| formula | symmetry | case | theory | result |
|---|---|---|---|---|
| rhombohedral YSi$_{2}$ | R$\bar{3}$m | - | GGA-PBEsol | mean density of states in a window of roughly ±0.2 eV centred on E$_{F}$ 0.427 states/eV per atom; mean Fermi speed 5.573 10⁵ m/s; intraband plasma frequency ω$_{p}$ (isotropic average) 4.379 eV; ω$_{p}$ ∥ c 3.348 eV; ⟨ρλ⟩ (orientational average) 15.53 10⁻¹⁶ Ω m²; resistivity–mean free path product in the basal plane 13.17 10⁻¹⁶ Ω m² |
| cubic TaRu$_{2}$Ga | Fm$\bar{3}$m | on the lattice of TaNi2Ga | LDA | mean density of states in a window of roughly ±0.2 eV centred on E$_{F}$ 0.055 states/eV per atom |